Task: estimate the DFT (r2SCAN) result for Cd3Se2Te in #156 ((0001)-plane biaxial strain: +3%).
Answer: volume 32 Å³ per atom

Q: What does DFT-PBE give for MnAu in #221 (cell parameters taken from MnHg)?
A: The calculated band gap is 0.0 eV.
When unstrained MnAu (phase not stated) is measured, the band gap is 0 eV (metallic, no gap).

Q: What does DFT-PBE give for CaF2-type nickel disilicide?
A: The lattice constant a is 5.451 Å, the density is 4.712 g/cm³, the mean distance to the nearest neighbour is 2.360 Å, the shortest distance from Ni to its first shell of neighbours is 2.360 Å and the longest distance from Ni to its first shell of neighbours is 2.360 Å.
In the lab, NiSi2 (Fm-3m) shows a = 5.395 Å (fluorite) and a density of 4.89 g/cm³ (cubic).

Task: estimate the GLLB-SC result for ordered In0.75Ga0.25Se0.5S0.5 in #156 ((0001)-plane biaxial strain: -1.5%).
Answer: calculated band gap 1.6 eV

Q: What does DFT (r2SCAN) give for IrNi5Cu2Al8 in #65 ((001)-plane biaxial strain: +2%)?
A: The volume is 13 Å³ per atom.

Q: What does DFT-PBE give for Y3TaO7 in #20?
A: The mean electron effective mass is 1.14 electron masses.

Q: What does DFT-PBEsol give for Sr2Pb2O3S in Fmm2 (+0.8% biaxial strain in the (001) plane)?
A: The calculated smallest direct gap is 0.404 eV.

Task: estimate the DFT-PBE result for YAu4Al8 in #139.
Answer: density 7.844 g/cm³, mean distance to the nearest neighbour 2.708 Å, lattice constant a 8.937 Å, lattice constant c 5.792 Å and mean distance from the Au site to its 10 nearest neighbours 2.775 Å